First-principles data

Calculations on a neutral S-on-Pb antisite (site 1 of 2) in PbSnSSe (Cm) (36-atom cell) with r²SCAN yield an average outward relaxation of the first-neighbor shell around the defect of 0.085 Å and a maximum host-atom displacement Δr_max of 1.306 Å.
With HSE06, we obtain for the Hf2S(11-20) surface (P-3m1, no. 164) (slab thickness = 10.3 Å) a WF of 3.18 eV.
Calculations on a neutral missing lanthanum atom in KLaGeS4 (P21, no. 4) (28 atoms per supercell) with r²SCAN yield a M_tot per cell of 1 μ_B and a maximum atom-resolved spin moment of 0.110 μ_B.
Calculations on TeSe2 (C2) with HSE06+D3(BJ) yield a theoretical maximum bandgap in the neighbourhood of the Fermi energy of 1.223 eV and a theoretical occupied-unoccupied gap of 1.223 eV.
With rVV10, we obtain for a two-dimensional structure of PbSnSe2 (R3m, no. 160) (1 monolayer) (remark: doubtful: the gap is so narrow that the bands may be inverted) a CBM effective mass of 0.18 m_e.
Calculations on HfScNbB6 (P-6m2, no. 187) with r²SCAN yield a bulk modulus B0 of 253 GPa.
With optB88-vdW, we obtain for neutral aluminum on the antimony site in GaAl2As2Sb (Imm2, no. 44) (30 atoms per supercell) a theoretical maximum bandgap in the neighbourhood of the Fermi energy of 0.607 eV and a theoretical occupied-unoccupied gap of 0.000 eV.
With MGGAC, we obtain for a two-dimensional structure of ThSe2Cl2 (C2/m, no. 12) (N = 2 layers) an EA of 4.24 eV.